formula; space group; case; method; remark; equilibrium charge state q at the dislocation core for EF = E_VBM + Eg/2 [e]; most stable charge state in the bulk with the Fermi level at mid-gap [e]
SiC; F-43m; interstitial O at the Si core of the Lomer edge dislocation, Burgers vector 1/2⟨110⟩, line along ⟨110⟩, glide plane (001), core structure: 5/7 ring, one defect per 12.3 Å of line; HSE06 on r²SCAN geometries; "not checked against measurements; the crystal between the cell's cores is strongly sheared"; 0.00; 0.00